Computed values

Within PBE+D3, rock-salt MnO (space group Fm-3m) (remark: D3 may have made this false) is found to have an a-axis length of 4.456 Å. In experiments on it, a = 4.43 Å (rock salt, powder, 293 K, paramagnetic).

β-GaS (space group P6_3/mmc) was studied in PBE0, where its bulk modulus B equals 16 GPa. In experiments on it, the bulk modulus is 37 GPa.